Calculated properties

formula & symmetry & system & functional & remark & ΔEf [eV atom⁻¹] & observed \\
\hline
U2Nb & P6/mmm, no. 191 & - & rMS-RPBEl & - & 0.03 & - \\
In2Al6As7Bi & P3m1, no. 156 & - & SCAN+rVV10 & - & -0.40 & - \\
ZrSn2 & P6422, no. 181 & - & MACE-MPA-0 (machine-learned potential) & - & -0.40 & - \\
Ti3WN6 & Cmc21, no. 36 & - & PET-OMAD-S (machine-learned potential) & - & -1.07 & - \\
MgAlInPbO6 & R3, no. 146 & - & r2SCAN+rVV10 & - & -2.25 & - \\
rock-salt HgSe & Fm-3m & - & HSE06 & - & -0.10 & HgSe (F-43m): formation enthalpy -0.225 eV/atom (298 K) \\
AgSnCl3 & P1, no. 1 & - & PBEsol & - & -0.77 & - \\
Ca2MgTl4Al2 & P-1, no. 2 & P-1-ordered, unlike-pair fraction 33% & r2SCAN & doubtful: it includes the strain energy of another functional's geometry & -0.15 & - \\
Ba2Ca2LiZn & Amm2, no. 38 & - & PET-OMat-S (machine-learned potential) & - & -0.07 & - \\
InTlF6 & P3, no. 143 & - & PBEsol & - & -2.14 & - \\
Mg3Cu2Zn2P4 & P-3m1 & - & r2SCAN & - & -0.47 & - \\
Bi2Se3 & P-3m1 & - & r2SCAN+D3(BJ) & - & -0.43 & Bi2Se3 (R-3m): formation enthalpy -145.5 kJ/mol, or -0.3016 eV/atom (298.15 K, selected average of experimental determinations) \\
AgGa2PSe2 & I-4m2, no. 119 & - & PBEsol & - & -0.39 & - \\
FePb2C6N6 & P-3, no. 147 & - & rVV10 & - & 0.08 & - \\
Ta2TiSi3C6 & P3m1, no. 156 & - & PBEsol & - & -0.01 & - \\
WMoS2Se2 & P3m1, no. 156 & - & r2SCAN+D3(BJ) & - & -0.84 & - \\
BaPbAl4O8 & Pm, no. 6 & - & SevenNet-l3i5 (machine-learned potential) & - & -2.78 & - \\
ZrMnCoSn & F-43m, no. 216 & - & PBEsol & - & -0.25 & - \\
Cd5OSe4 & I-4m2, no. 119 & - & r2SCAN & - & -0.79 & - \\
TiNb2TaC4 & P2/m & - & PBEsol & - & -0.75 & - \\
Sn4SSeTe2 & Cmmm, no. 65 & - & PBEsol & - & -0.31 & - \\
LaNiPtSn2 & P4/nmm, no. 129 & - & vdW-DF & doubtful: it includes the strain energy of another functional's geometry & -0.57 & - \\
Ga2GeS5 & Cmcm & - & r2SCAN & - & -0.38 & - \\
LiAlSnPbO6 & R3 & - & MACE-MPA-0 (machine-learned potential) & - & -1.95 & - \\
MnAu3 & I4/mmm, no. 139 & - & HSE06 & not the ground state; doubtful: it includes the strain energy of another functional's geometry & -0.24 & - \\
CaLaAu2Pb2 & P-3m1, no. 164 & - & r2SCAN & - & -0.72 & - \\
HfZr3P4 & P-3m1, no. 164 & P-3m1-ordered, unlike-pair fraction 5% & PET-OMAD-S (machine-learned potential) & - & -1.45 & - \\
Cs2LiMnH6 & P-3m1, no. 164 & - & PBEsol & - & -0.24 & - \\
Ca4AgO5 & I4/m, no. 87 & - & MACE-MPA-0 (machine-learned potential) & - & -2.51 & - \\
In6GaAs6Sb & R3m, no. 160 & - & AM05 & doubtful: it includes the strain energy of another functional's geometry & -0.19 & - \\
Co2Zn2AlSn & Amm2, no. 38 & - & PBEsol & - & -0.17 & - \\
In3Al2As5 & R-3m, no. 166 & - & r2SCAN+D3(BJ) & doubtful: it includes the strain energy of another functional's geometry & -0.19 & - \\